| Formula | Space group | Functional | Result | expt. |
|---|---|---|---|---|
| Mn2TeCl2 | Ibam | HSE06 hybrid DFT | calculated smallest direct gap 3.54 eV | - |
| RuO3 (ruthenium(VI) oxide) | Imma | r²SCAN+rVV10 | calculated smallest direct gap 1.08 eV | - |
| Cs2Co2O5 | Cmcm | HSE06 hybrid DFT | calculated smallest direct gap 2.92 eV | - |
| Mg2BeSi3N6 | P1 | r2SCAN meta-GGA | calculated smallest direct gap 5.38 eV | - |
| CeFeC2 | Cc | r2SCAN meta-GGA | calculated smallest direct gap 0.17 eV | - |
| Pb5Ta4O15 | P-3m1 | r²SCANh | calculated smallest direct gap 4.02 eV; mass density 10.29 g cm⁻³ | - |
| Ac2Mn3O9 | I23 | HSE06 hybrid DFT | calculated smallest direct gap 3.30 eV | - |
| Ca4SiO2 | C2/m | r2SCAN meta-GGA | calculated smallest direct gap 0.32 eV | - |
| ZrNbWN5 | Pbca | r2SCAN meta-GGA | calculated smallest direct gap 1.14 eV | - |
| Ba5Ir2O10 | C2221 | HSE06 hybrid DFT | calculated smallest direct gap 1.33 eV | - |
| CaBe5P4 | P2/m | HSE06 hybrid DFT | calculated smallest direct gap 1.19 eV | - |
| NiPdF4 | P2_1/c | r²SCAN+U | calculated smallest direct gap 2.02 eV | - |
| V3O4 | I4_1/amd | r2SCAN meta-GGA | calculated smallest direct gap 0.45 eV | - |
| BiNbReO6 | P21/c | HSE06 hybrid DFT | calculated smallest direct gap 2.30 eV; mass density 8.64 g cm⁻³; energy relative to competing phases 53 meV atom⁻¹ | - |
| Sr4Sb2O9 | P21/c | HSE06 hybrid DFT | calculated smallest direct gap 3.83 eV | - |
| GaAs (gallium monoarsenide) | - | r²SCANh | calculated smallest direct gap 1.49 eV; calculated band gap with SOC 1.38 eV; mass density 5.31 g cm⁻³; energy relative to competing phases -482 meV atom⁻¹ | band gap 1.43 eV (sphalerite, at Γ), band gap 1.5 eV (0 K), density 5.32 g/cm³ (semi-insulating) |